DFT results

Task: estimate the LDA result for Rb4FeSbCl12 (space group P4/mmm, #123).
Answer: net magnetization 0.27 μB/atom

As measured, Lu2Ti2O7 (Fd-3m) has a = 10.026 Å (X-ray diffraction) and a density of 7290 kg/m³.
Q: What does PBEsol give for pyrochlore lutetium titanate?
A: The length of lattice vector a is 9.977 Å, the density ρ is 7.460 g/cm^3, the nearest-neighbor distance averaged over all atoms is 2.005 Å, the shortest bond length from Ti to its first coordination sphere is 1.946 Å and the d_max from Ti to its first coordination shell is 1.946 Å.

Task: estimate the PBE result for Hf4Zr2NbN7 (space group C2/m, #12) (uniaxial [001] strain of +1.5%).
Answer: density of electronic states g(E) within roughly 0.4 eV on either side of the Fermi level 0.334 states/eV per atom, E(ε) − E(0) 2.348 meV per atom and axial stress under uniaxial loading (tensile positive) 4.440 GPa

In the lab, unstrained ZrMo2 (C15 Laves, Fd-3m) shows a density of 8605 kg/m³ (polycrystal, theoretical density from lattice constant, XRD).
Task: estimate the r2SCAN result for C15 ZrMo2 (uniaxial [110] strain of +1.6%).
Answer: density ρ 8.536 g/cm^3, nearest-neighbor distance averaged over all atoms 2.829 Å, shortest bond length from Zr to its first coordination sphere 3.128 Å, d_max from Zr to its first coordination shell 3.315 Å and mean strain normal to the load axis -0.550 %